DFT results

## Cu2TlSe2O10 [C2/m], +3% biaxial strain in the (001) plane
r2SCAN results
calculated band gap E_g: 0.0 eV

## antifluorite K2Se [Fm-3m], ε_biax = +3% in the (001) plane
GW (G0W0@PBE) results
calculated band gap E_g: 3.7 eV

## O5 Ti1 W1 [I4mm], at p = 10 GPa
PBE results
calculated band gap E_g: 0.9 eV

## ordered AlAs0.5Sb0.5 [P3m1]
r²SCANh results
calculated band gap E_g: 1.5 eV

## rock-salt BaO [Fm-3m]
PBE results
calculated band gap E_g: 2.1 eV
experimental value: band gap 3.98 eV (NaCl structure, 2 K, direct, at X)

## Br6 Pb1 Zr1 [P312]
HSE06 results
calculated band gap E_g: 3.6 eV

## Ag1 Cs4 Li1 O8 V2 [Cm]
HSE06 results
calculated band gap E_g: 4.7 eV

## cubic double perovskite Ba2NaOsO6
HSE06 results
calculated band gap E_g: 0.0 eV

## Ga1 O3 Sc1 [R-3], in the unit cell of GaAlO3
HSEsol results
calculated band gap E_g: 6.8 eV

## CsF, sheet
LDA results
calculated band gap E_g: 4.5 eV

## Cd2OTe [P3m1], at 1 GPa
PBEsol+D3(BJ) results
calculated band gap E_g: 0.0 eV

## ordered Ge0.25Si0.75 [Cm], -0.75% [100] uniaxial strain
GFN1-xTB (tight binding) results
calculated band gap E_g: 0.5 eV

## CaCu5-type LaNi5, at p = 4 GPa
vdW-DF results
calculated band gap E_g: 0.0 eV
experimental value: LaNi5 (Haucke compound, P6/mmm) at ambient pressure: band gap 0 eV (a metal, no gap)

## rutile-type CoF2, +1.6% equibiaxial strain in (001), other strain components zero
HSE03 results
calculated band gap E_g: 4.6 eV

## Pt1 Rh1 W6 [P4/mmm]
PBEsol+SOC results
calculated band gap E_g: 0.0 eV

## O8 Si3 Ti1 [C2], in the unit cell of Si3GeO8
PBE results
calculated band gap E_g: 4.3 eV

## Ge1 Hf1 O4 [P-4m2]
PBE0@PBE results
calculated band gap E_g: 3.1 eV

## Ba1 Hf2 O6 Pb1 [P4/mmm]
PBEsol results
calculated band gap E_g: 3.4 eV

## hexagonal diamond (C)
GW (G0W0@LDA) results
calculated band gap E_g: 4.7 eV
experimental value: C (diamond, Fd-3m): band gap 5.5 eV (298 K)

## SiC [P63/mmc], on the lattice of GeC
LDA results
calculated band gap E_g: 0.4 eV
experimental value: unstrained SiC (4H, P63mc): band gap 3.27 eV (indirect)

## Cd1 O6 V2 [C2/m], in the unit cell of ZnV2O6
PBE+D2 results
calculated band gap E_g: 2.4 eV

## Ge1 Ni3 Si2 Ti3 [P-62m], at p = 12 GPa
PBEsol results
calculated band gap E_g: 0.0 eV

## ordered Mo0.5W0.5O2 [Cmmm]
revTPSS results
calculated band gap E_g: 0.0 eV

## Cu1 In1 Ni1 [P3m1], at p = 10 GPa
PBEsol results
calculated band gap E_g: 0.0 eV